Simulation summary

[r²SCAN] Be4TeO7 (F-43m), (110) surface, ending in half a plane of Be2O4 over Be2TeO3: perpendicular relaxation of the outermost beryllium atoms away from the slab's central plane = -0.22 Å, perpendicular relaxation of the outermost oxygen atoms away from the slab's central plane = 0.04 Å
[r²SCAN] Sr₂Cu(AsO₄)₂ (C2/m, monoclinic), (201̄) facet, Sr-terminated, with O beneath: specific surface energy = 0.6 J/m²